DFT results

initially bare amorphous Al2O3, after replacing 5.4 O per nm² by 2 Cl each, 1.11 nm² cell by HSE06//r²SCAN+rVV10 (remark: a rebuilt layer, which a real surface needn't reach; one patch of a glass that a learned potential made) => valence band maximum of the slab's upper half relative to vacuum -8.83 eV, LUMO energy of the top half of the slab with respect to the vacuum level -3.16 eV
gas-phase reaction e + BS → S⁺ + B + 2e by r²SCAN-D4//ωB97X-D3(BJ) (remark: not checked against measurements) => thermodynamic threshold (T = 0 K) 16.48 eV
TiN(100) (bare) versus OH-terminated a-SiO2 at 4.1 per nm², initial uptake of (1-ethyl-1,4-cyclohexadiene)(ethylbenzene)ruthenium after the inhibitor (dimethylamino)trimethylsilane (100 Pa; a full layer wherever it stays), precursor at 10 Pa by transition-state theory on rev-vdW-DF2//r²SCAN+rVV10 (no better than guessing on published processes) (remark: this method missed its lab check on sticking probabilities; first steps on ideal surfaces, not a film's selectivity; one patch of a glass that a learned potential made; the limits are for a further step that takes 1 s or no time; the reference surface relaxed to a lower form; the slab has a lower form; this approach missed its lab check on selectivity; uptake on SiO2 is rough; uptake on TiN(100) may be too low) => lower bound on log10 of the TiN(100):SiO2 uptake-rate ratio at 150 °C 36.1, lower bound on log10 of the TiN(100):SiO2 uptake-rate ratio at 250 °C 29.4, upper-bound log10 uptake-rate ratio TiN(100)/SiO2 at 150 °C 40.4, upper-bound log10 uptake-rate ratio TiN(100)/SiO2 at 250 °C 32.8
the reaction cyclo[CH2CH2CH2CHCHCH]* → chd* + H* on Mo(111), chd: 1,3-cyclohexadiene by harmonic transition-state theory on optB88-vdW//rev-vdW-DF2 (remark: the same calculation in rev-vdW-DF2 missed its lab check on barriers) => decadic logarithm of the forward rate coefficient in s⁻¹ at 200 °C 11.5, decadic logarithm of the forward rate coefficient in s⁻¹ at 300 °C 11.8, decadic logarithm of the forward rate coefficient in s⁻¹ at 400 °C 12.0, log10 kb (s⁻¹ per site, unit coverages) at 300 °C 7.2
the gas-phase dissociative electron attachment e⁻ + SbH2(NCO) → SbH(NCO)⁻ + H by CCSD(T)//ωB97X-D3(BJ) (remark: not checked against measurements) => thermodynamic threshold (T = 0 K) 0.87 eV
the reaction H2O* + I* → HI* + OH* on Si-terminated tetragonal MoSi2(112) by harmonic transition-state theory on optB88-vdW//rev-vdW-DF2 (remark: the same calculation in rev-vdW-DF2 missed its lab check on barriers) => 200 °C forward rate constant per site at unit coverages, log10(k/s⁻¹) 10.2, 300 °C forward rate constant per site at unit coverages, log10(k/s⁻¹) 10.5, 400 °C forward rate constant per site at unit coverages, log10(k/s⁻¹) 10.7, log10 kb (s⁻¹ per site, unit coverages) at 300 °C 11.9
aqueous conversion of [Zr(OH)4(H2O)2] and C2H6O2 into [Zr(C2H5O2)(OH)3(H2O)] with elimination of 2 H2O, ligand, in any protonation state: ethylene glycol by PBE0-D3(BJ)/SMD//B3LYP-D4 with no outer waters (remark: not checked against measurements, and ωB97M-V/SMD's mean absolute error on binding constants is 8.1 log units) => log K value for the reaction at 25 °C 1.5
bare Cu(111) versus amorphous SiO2 with 4.1 OH per nm², initial uptake of tetrakis(dimethylamido)zirconium after the inhibitor butanethiol (100 Pa; a layer with a one-molecule gap in each cell wherever it stays), precursor at 10 Pa by transition-state theory on optB88-vdW//r²SCAN+rVV10 (no better than guessing on published processes) (remark: r2SCAN+rVV10 missed its lab check on sticking probabilities; first steps on ideal surfaces, not a film's selectivity; one patch of a glass that a learned potential made; the limits are for a further step that takes 1 s or no time; the slab has a lower form; this approach missed its lab check on selectivity; uptake on SiO2 may be too high) => lower bound on log10 of the ratio of uptake rates, Cu(111) to SiO2, at 150 °C -27.1, lower bound on log10 of the ratio of uptake rates, Cu(111) to SiO2, at 250 °C -23.5, maximum log10 ratio of uptake rates, Cu(111) over SiO2, at 150 °C (upper bound) -25.6, maximum log10 ratio of uptake rates, Cu(111) over SiO2, at 250 °C (upper bound) -22.4